Computed values

1. NASICON-type silver zirconium phosphate, vacant O site (Va_O), Wyckoff position 36f (0.02, 0.2, 0.2): r2SCAN with HSE06 band edges (remark: further charges may be stable) number of unpaired electrons in the +2 charge state 0.00, number of unpaired electrons in the 0 charge state 0.00, number of unpaired electrons in the -1 charge state 1
2. chalcopyrite silver aluminum sulfide, interstitial Al (Al_i): r2SCAN with HSE06 band edges number of unpaired electrons in the +3 charge state 0.00, number of unpaired electrons in the +2 charge state 1, number of unpaired electrons in the +1 charge state 0.00, number of unpaired electrons in the 0 charge state 1, number of unpaired electrons in the -1 charge state 0.00
3. orthorhombic magnesium tantalate (MgTa2O6) [Pbcn], Ti atom occupying a Ta lattice site (Ti_Ta): r2SCAN with HSE06 band edges number of unpaired electrons in the +3 charge state 0.00, number of unpaired electrons in the +2 charge state 1, number of unpaired electrons in the +1 charge state 0.00, number of unpaired electrons in the 0 charge state 1, number of unpaired electrons in the -1 charge state 0.00, number of unpaired electrons in the -2 charge state 1
4. CdBeTe2 [I-42d], Cd vacancy: r2SCAN+rVV10 with HSE06 band edges number of unpaired electrons in the -1 charge state 1, number of unpaired electrons in the -2 charge state 0.00